Within HISS, the (110) surface plane of Sc₄CoCu₃ in P4/mmm, tetragonal (6.7 Å thin film) is found to have a calculated band gap Eg of 0.0 eV.